Simulation summary

- amorphous SiO₂/largely crystalline HfO₂ with a mixed oxide layer of 50% Po and 50% Y at 3.6×10¹⁴ cations/cm²: r2SCAN (remark: a learned potential made the glass; this method failed its lab check) increase in stack thickness 1.444 angstrom, relative energy per cation (crystalline oxide = 0) -0.100 eV
- NaO_x-layered amorphous SiO₂/largely crystalline HfO₂ stack: r2SCAN (remark: a learned potential made the glass) increase in stack thickness 1.548 angstrom, relative energy per cation (crystalline oxide = 0) -1.287 eV